{"formula": "tetragonal Sc3Cu2Ag", "sg": "P4/mmm, #123", "xc": "r2SCAN", "width of hyperbolic range [eV]": 0.00, "mean interband ε2 from 800 to 2500 nm": 22}
{"formula": "monoclinic C4H8N2NiO6", "sg": "P2_1/c, #14", "xc": "HSE06", "sizes of the largest moments within atomic spheres (Ni) [μB]": 1.73}